{"compound": "VCo4Ga3", "system": "(100) film, about 8 Å thick ({110} on the underlying cubic axes)", "method": "LDA", "work function [eV]": 4.90}
{"compound": "Ti4NbCN4", "space_group": "I4/mmm", "system": "neutral Ti vacancy (next to 6 N), 50-atom cell, from the pure elements", "method": "HSE", "remark": "doubtful: it includes the strain energy of another functional's geometry", "defect formation energy [eV]": 2.77}
{"compound": "FeTi4Zn", "space_group": "No. 123", "system": "(110) slab, t_film = 10.4 Å", "method": "LDA", "remark": "doubtful: it includes the strain energy of another functional's geometry", "surface energy [J/m²]": 2.26}
{"compound": "BiS2Sb3Te4", "space_group": "No. 6", "system": "two-dimensional structure, 2-layer stack", "method": "LDA", "remark": "doubtful", "electron affinity [eV]": 4.52}
{"compound": "KTl", "space_group": "No. 64", "system": "neutral K vacancy (V_K) (next to 4 K and 6 Tl), 24-site supercell", "method": "HSE", "theoretical gap between filled and empty levels [eV]": 0.000, "net spin moment of the cell [μB]": 1, "largest spin moment on one atom [μB]": 0.063}
{"compound": "Mg6SSe5", "space_group": "No. 12", "method": "GAM", "theoretical band gap [eV]": 1.91}
{"compound": "Al4Fe5Si", "space_group": "No. 123", "system": "(101) slab, t_film = 8.3 Å", "method": "GGA-PBEsol", "remark": "doubtful", "surface energy [J/m²]": 2.64}
{"compound": "niobium pentoxide", "space_group": "No. 2", "method": "r2SCAN+rVV10", "theoretical widest gap near the Fermi level [eV]": 2.722, "theoretical gap between filled and empty levels [eV]": 2.722, "observed": "Nb2O5 (U3O8 type): band gap 3.3 eV"}
{"compound": "GeLaPt2", "space_group": "No. 62", "system": "(100) slab, t_film = 3.8 Å", "method": "r2SCAN+SOC", "work function [eV]": 3.62}
{"compound": "Hf3Mn2Fe", "space_group": "P4/mmm", "system": "(101) surface, 11.8 Å film", "method": "HSE", "remark": "doubtful", "work function [eV]": 3.14}
{"compound": "In5Sn6", "space_group": "No. 12", "system": "(110) slab, t_film = 5.4 Å", "method": "GGA-PBEsol", "surface energy [J/m²]": 0.39}
{"compound": "CaCuGa2Si", "space_group": "C2", "method": "GGA-PBEsol", "volume [Å³ per atom]": 17.3}